Simulation summary

## the gas-phase ligand exchange Ir(acac)(cod) + AlI3 → Ir(cod)I + Al(acac)I2, acac: acetylacetonate, cod: 1,5-cyclooctadiene
r²SCAN-D4//ωB97X-D3(BJ) results
remark: not checked against measurements
transition-state enthalpy at 298 K (relative to the separated reactants, singlet path, step 2 of 2): -106.6 kJ/mol

## one Y atom on a free-standing octahedral (1T) PtSe<sub>2</sub> monolayer missing one Se atom from the upper face and a nearest Se atom from the lower face, where it lands
r²SCAN+rVV10 results
Bader charge of Y: 1.86 e
Hirshfeld moment of Y: 0.07 μB
net spin moment: 1 μB
shortest Y-Pt distance: 2.60 Å
shortest Y-Se distance: 2.82 Å

## unpassivated (010) face of β-Ga<sub>2</sub>O<sub>3</sub>, ordered monolayer of the sulfonic acid C4H10O3S (R-SO3H → RSO3* + H*, R = butyl, H* on a surface anion), 1.46 molecules per nm², 1 per cell
rev-vdW-DF2 results
remark: this kind of calculation missed its lab check; such tilts were far too large
tilt of the tails from the surface normal: 82 degrees

## initially bare ZrN(100) after substitution of 2.4 N per nm², each by 3 F, reaction N(surface) + 3/2 F2(g) → 3 F(surface) + 1/2 N2(g), 0.84 nm² cell
RPBE//r²SCAN+rVV10 results
remark: not checked against measurements
mean reaction energy (from zero up to this coverage): -11.03 eV